DFT results

(0001) cleavage through a layer of substitutional Si on Ru sites in Ru (P6_3/mmc) (3.95 Si per nm² or 1 per 4 primitive cells of the plane, neutral cell, cut between atomic planes 2.13 Å apart) was studied in r²SCAN (remark: not checked against measurements), where its relaxed work of separation W_sep (both surfaces combined) equals 5.10 J m-2. Within RPBE on r²SCAN+rVV10 geometries, single Sr atom on freestanding 1H-phase WS2 monolayer with two S vacancies on opposite faces at nearest sites (remark: the same calculation in r2SCAN+rVV10 missed its lab check) is found to have an E_sheet + E_free atom − E_sheet+atom at the most stable site of 2.41 eV, a transition-state energy relative to the isolated atom, for passage through the sheet of 6.48 eV, a ΔE_min (ref. adatom on pristine sheet) of -2.18 eV and an energy relative to an adatom on the pristine sheet at the transition state for passing through of 6.71 eV. Within RPBE on rescaled r²SCAN geometries, an unsupported (001) film with a thickness of 1.7 nm, made of TiSi2 (Fddd) (with a the shortest axis and c the longest, 8 atomic layers, with 5.1 F atoms/nm² adsorbed in an ordered layer on the top face, 300 K, current along [100]) (remark: not checked against measurements) is found to have a ballistic conductance per unit width G/W of 10.1 G₀/nm, a G_ballistic/A of 0.454 ×10¹⁵ S/m², a ballistic conductance per unit area relative to bulk of 0.687, a (σ/τ)/(σ/τ)_bulk at equal constant τ of 0.504 and a fraction of the adsorbate-free film's ballistic conductance along the same lattice direction of 0.853. Within DD-r²SCAN, a pair made of a hydrogen interstitial and a vacancy on the boron sublattice in cubic BAs (F-43m) (in its lowest form at each charge) (remark: not checked against measurements) is found to have a relaxation volume of the defect with charge 0 of 3.5 Å3, a slope of the defect formation energy versus biaxial strain in the (001) plane (tensile positive) for charge state 0 of -49 meV/%, a dE_f/dε for uniaxial stress ∥ [110] (ε > 0 in tension, q = 0, min. over orientations) of -51 meV/% and a rate of change of the formation energy with uniaxial-stress tensile strain along [110], q = 0, highest value over orientations of 3 meV/%. gaseous Ta(NtBu)(NEtMe)3 was studied in PBE0-D3(BJ), where its min. d(Ta-N) (central atom–ligand) equals 1.775 Å, its maximum centre–ligand Ta–N bond distance equals 2.015 Å, its intrinsic atomic orbital charge on the central Ta equals 1.39 e and its QTAIM atomic charge q(Ta) at the central atom equals 2.55 e. The 10 O atoms (those within 4 Å of the defect) at interstitial H (charge -1; as H on metal; nearest metals In at 1.9 Å, In at 1.9 Å, In at 2.8 Å, Zn at 3.0 Å and Zn at 3.2 Å) in amorphous mixed oxide of indium, gallium and zinc in the atomic proportions 5:1:6 was studied in r²SCAN (remark: not checked against measurements; a learned potential made the glass; usually not the lowest form at this charge; without the cell's charged background, about 0.2 eV higher per unit of positive charge), where its mean initial-state chemical shift in O 1s binding energy with respect to the same sites in the defect-free host equals -0.05 eV. ScGe (Cmcm) (r2SCAN structure, axes c < a < b) was studied in HSE06 + Boltzmann transport with a constant relaxation time (remark: the same calculation in r2SCAN missed its lab check on Hall coefficients for a constant mean free path; so anisotropic that a polycrystal's value can lie far from the mean), where its low-field Hall coefficient R0 for H ∥ a at T = 295 K equals -0.652 ×10⁻¹⁰ m³/C, its normal Hall coefficient at 295 K (low field along b, negative for n-type conduction) equals 4.39 ×10⁻¹⁰ m³/C, its low-field ordinary Hall coefficient RH at 295 K for B ∥ c equals 9.94 ×10⁻¹⁰ m³/C and its ordinary Hall coefficient R0 in the weak-field limit at 295 K, averaged over directions (negative for electron-like carriers) equals 4.56 ×10⁻¹⁰ m³/C. The removal of one surface atom as ZnCl2(g) on initially bare wurtzite ZnO(10-10) with 6.0 O/nm² each replaced by 2 Cl (1.34 nm² cell) was studied in rev-vdW-DF2//r²SCAN+rVV10 (remark: not checked against measurements; an upper bound), where its removal energy of the most easily removed site found, with surface species providing any ligands equals 2.29 eV. In on B's site in Al7BN8 (Cm) (an ordered alloy, with the pure elements as reservoirs) was studied in HSE06 (remark: not checked against measurements), where its defect formation energy at mid-gap equals 0.55 eV, its lowest-formation-energy charge state at midgap equals 0.00 e, its ΔEf(q = 0) with the Fermi energy at the VBM equals 0.55 eV and its ΔEf(q = -2) with the Fermi energy at the VBM equals 9.95 eV. wurtzite-type GaN with scandium substituted on 50% of the cation sites ((0001) film at +3% biaxial strain, one quasi-random Ga24Sc24N48 cell, single domain) was studied in r²SCAN+rVV10 (remark: this method missed its lab check), where its d33,f (clamped film, out-of-plane) equals 33.84 pm/V. Ta((CH3)3CN)(N(CH3)2)2(NH3) adsorbed on N-terminated ε-TaN(10-11) was studied in rev-vdW-DF2, where its d(Ta_ads–N_surf), shortest equals 2.26 Å, its shortest Ta-Ta bond length at the adsorbate/surface interface equals 2.94 Å, its d(H_ads–Ta_surf), shortest equals 2.25 Å, its d(N_ads–Ta_surf), shortest equals 2.21 Å, its largest C-C bond length inside the adsorbate equals 1.55 Å and its longest intra-adsorbate Ta-N bond length equals 2.36 Å. Within B2GP-PLYP-D3(BJ)//ωB97X-D3(BJ), gaseous ZrH3⁻ (triplet, anion of: zirconium trihydride) (remark: the singlet is spin-contaminated, so the true gap may differ much; a ground state's spin is unsure) is found to have a relative electronic energy of the singlet (triplet = 0) of 0.04 eV.